gaseous Mo(SiH2Cl)Cl3 was studied in PBE0-D3(BJ)//ωB97X-D3(BJ) (remark: the singlet is spin-contaminated, so the true gap may be twice this), where its spin-state splitting (singlet minus triplet) equals 35.2 kJ/mol.
Within CCSD(T)//ωB97X-D3(BJ), the gas-phase dissociative ionization e⁻ + Co(CO)(NO)(PH3) → Co(CO)(NO)⁺ + PH3 + 2 e⁻ (remark: not checked against measurements; some of this molecule's thresholds have a large triples correction) is found to have a thermodynamic threshold energy at 0 K of 8.86 eV.
Within LAK + defect scattering theory, a substitutional Sn impurity (Sn$_{\mathrm{Au}}$) in gold (Au) (Fm$\bar{3}$m, #225) is found to have a residual resistivity increase per at.% of defects, dilute limit of 3.70 μΩ cm per at.%.
An O atom (bonded to 1 In, 2 Ga and 1 Zn at 1.89 to 2.18 Å) in amorphous InGaZnO4 (defect-free, quenched sample 6) was studied in LAK on r²SCAN geometries (remark: such values missed their lab check; a learned potential made the glass), where its ¹⁷O C_Q equals 2.08 MHz.
tetragonal (P42/nmc) ZrO2 with Y on 6.25% of the cation sites and Ta on 6.25% of the cation sites (clamped to the polar phase's (001) plane at -2% biaxial strain, in its own lowest orientation, one quasi-random Zr28Y2Ta2O64 cell) was studied in PBEsol (remark: not checked against measurements), where its short lattice constant of the pseudocubic cell equals 4.957 Å, its median of the three pseudocubic lattice parameters equals 5.155 Å and its long-axis lattice parameter of the pseudocubic cell equals 5.186 Å.
one Cu atom adsorbed on the (0001) face of Ru whose fcc hollows are saturated with H was studied in transition-state theory on RPBE with r²SCAN+rVV10's prefactor (remark: the same calculation in r2SCAN+rVV10 missed its lab check on barriers), where its per-path rate constant for hopping in the lowest-barrier direction at 25 °C equals 2.1e+08 s⁻¹, its per-path rate constant for hopping in the lowest-barrier direction at 100 °C equals 1.4e+09 s⁻¹, its per-path rate constant for hopping in the lowest-barrier direction at 250 °C equals 1.2e+10 s⁻¹ and its per-path rate constant for hopping in the lowest-barrier direction at 400 °C equals 3.9e+10 s⁻¹.
gaseous Sn(allyl)Cl3 (name: (allyl)trichlorotin) was studied in ωB97M-V//ωB97X-D3(BJ), where its cation relaxation energy (E$_{rearranged}$ − E$_{neutral}$ geometry) equals -0.62 eV and its energy of the optimised anion (weakly bound fragments) relative to the anion at the neutral geometry equals -1.52 eV.
Within PBEsol ΔSCF on r²SCAN+rVV10 geometries, an S atom (in F4S, which has no bond to the surface; bonded to 4 F) of reacted SF6 (split into F4S (with no bond to the surface) and 2 × F (on Si)) on (100)-oriented Si$_{0.5}$Ge$_{0.5}$ in the 2×1 dimer reconstruction with one chemisorbed H at every dimer atom (adsorbed at a surface density of 0.82 × 10¹⁴ per cm²) (remark: its lab check passed, but had no case like this; one random arrangement of the alloy; other products may be lower; less sure, as electrons probably drifted into a level that the hole pulls down; a charge-transfer final state, so the main line may lie higher) is found to have a S 2p3/2 BE (vs. E$_{vac}$ of the adsorbate-free surface, one-point calibration to experiment) of 173.52 eV.
Within r²SCAN, ferroelectric HfO$_{2}$ (space group Pca2_1) with aluminum on 12.5% of the cation sites filling contiguous a-normal cation layers in succession and compensated by vacancies on 3.12% of the oxygen sites (Hf$_{28}$Al$_{4}$O$_{62}$ cell at zero stress, coherent polarization reversal along the Pbcm pathway, O ions moving across the cation planes) (remark: the same calculation in r2SCAN+rVV10 missed its lab check; real films switch at far lower fields) is found to have an E$_{c}$,int from the path's maximum slope, forward direction of 18.5 MV/cm and an E$_{c}$ (intrinsic, max. path slope, backward) of 13.1 MV/cm.
A C atom (in C2H5Zn; bonded to 3 H and C) of the adsorbed product of the step ZnEt2 → ZnEt* + Et* on uncovered (111) face of rhodium (adsorbed at a surface density of 1.01 × 10¹⁴ per cm²) was studied in RPBE ΔSCF on r²SCAN+rVV10 geometries (remark: its lab check passed, but had no case like this; the product may have lower forms), where its C 1s binding energy (referenced to the Fermi level, calibrated to one measured line) equals 284.05 eV.
Within LDA, Gd/Nb co-substituted Pca2₁ ZrO$_{2}$ (Gd on 3.12% of cation sites, Nb on 3.12% of cation sites) (σ = 0, Zr$_{30}$GdNbO$_{64}$ SQS (one configuration), homogeneous P reversal through P4_2/nmc) (remark: the same calculation in r2SCAN+rVV10 missed its lab check; real films switch at far lower fields) is found to have an E$_{c}$,int from the path's maximum slope, forward direction of 10.1 MV/cm and an E$_{c}$ (intrinsic, max. path slope, backward) of 10.3 MV/cm.
Within r²SCAN, Al migration by the vacancy mechanism in Ta4N3 (I4/mmm) (an ordered alloy, on Ta's site, paired with a vacancy of Ta) is found to have an aluminum Bader net charge in the minimum-energy state of 2.06 e, a local magnetic moment on Al in the most stable configuration of 0.0 Bohr magnetons, a relaxation volume Ω$_{rel}$ of the lowest-energy state of -6.3 Å³ and a shortest Al–N interatomic distance in the most stable configuration of 2.05 Å.